First-principles data

[r2SCAN] BiAuCs2 (Cmcm): hole effective mass mh* harmonically averaged over directions = 1.356 mₑ
[HSE06+D3(BJ)] C32H26P2O4 (P-1): calculated band gap = 1.81 eV
[PBEsol] Ni2PtCoSi5 (Imm2), biaxial ε∥ = +1.5%, (001) plane: atomic volume = 13.4 A^3/atom
[PBEsol] HfGa12 (Fm-3m): DOS within ~0.4 eV of EF = 0.407 states/eV per atom
[r2SCAN] ordered In0.4Al0.6As0.8Sb0.2 (Imm2): GH = 35.33 GPa, Young's modulus (Voigt–Reuss–Hill average) = 89.53 GPa, ν_VRH = 0.267, Vickers hardness (empirical model) = 5.335 GPa, polycrystalline P-wave velocity = 4.902 km/s
[r2SCAN+D3(BJ)] Sn3Ti2S2Se8 (P3m1): formation energy from the elements = -0.79 eV atom⁻¹
[r2SCAN+SOC] Sn6InCu (R-3), uniaxial strain ε = -1.2% along [1-100]: DOS within ~0.2 eV of EF = 0.476 states/eV per atom
[rev-vdW-DF2] Al4Ni3Rh (P4/mmm): atomic volume = 12.3 A^3/atom
[HSE06+D3] C22H18N4O6S2 (P21/c), uniaxial strain ε = +1% along [100]: d_max from O to its first coordination shell = 1.228 angstrom
[mBEEF] AgFr2F6 (Fm-3m) (remark: doubtful: the average over energy may be far from the value at the Fermi level itself, and can even change the other way): DOS within ~0.2 eV of EF = 1.135 states/eV per atom
[Tersoff (force field)] ZnO (R3m), (10-10) biaxial strain, ε∥ = -3%, ε⊥ = 0: energy relative to the unstrained structure = 22.39 meV per atom, mean biaxial stress (tension positive) = -10.67 GPa
[PBEsol] BaZrTi2O7 (C2): elastic-constant Debye temperature TD = 393.2 K